First-principles data

DFT-HSE06 predicts that Si on the B site complexed with C on the N site in c-BN (ground-state configuration in each charge state) (remark: a charge isn't stable at this strain; not checked against measurements) has a (+1/0) charge transition level above the VBM at +1.5% hydrostatic volume change of -0.007 eV, a charge transition level ε(+1/0) relative to the VBM at -2% biaxial strain in the (001) plane, most favorable defect orientation of -0.032 eV, a charge transition level ε(+1/0) relative to the VBM at +2% biaxial strain in the (001) plane, most favorable defect orientation of -0.135 eV, a (+1/0) charge transition level above the VBM at -1% strain under uniaxial stress along [110], most favorable defect orientation of -0.015 eV and a (+1/0) charge transition level above the VBM at +1% strain under uniaxial stress along [110], most favorable defect orientation of -0.031 eV.
DFT-HSE06 gives Sn on Zn's site next to a vacancy of Zn in wurtzite ZnO in P63mc (in its lowest form at each charge) (remark: not checked against measurements) a (+1/0) charge transition level above the VBM at +1.5% hydrostatic volume change of 0.555 eV, a CTL (+1/0) referenced to the valence band edge, -2% in-plane biaxial strain on (001) of 0.468 eV, a CTL (+1/0) referenced to the valence band edge, +2% in-plane biaxial strain on (001) of 0.571 eV, a (+1/0) charge transition level above the VBM at -1% strain under uniaxial stress along [100], most favorable defect orientation of 0.492 eV and a (+1/0) charge transition level above the VBM at +1% strain under uniaxial stress along [100], most favorable defect orientation of 0.504 eV.
DFT-HSE06 gives Zn on the Al site in rhombohedral AlLaO3 (ground-state configuration in each charge state) (remark: rough, as the host's stress is far from linear; the supercell may bias an open shell's anisotropy; not checked against measurements) a (0/-1) charge transition level above the VBM at +1.5% hydrostatic volume change of 0.449 eV, a CTL (0/-1) referenced to the valence band edge, +2% in-plane biaxial strain on (001) of 0.438 eV, a (0/-1) charge transition level above the VBM at -1% strain under uniaxial stress along [100], most favorable defect orientation of 0.381 eV and a (0/-1) charge transition level above the VBM at +1% strain under uniaxial stress along [100], most favorable defect orientation of 0.418 eV.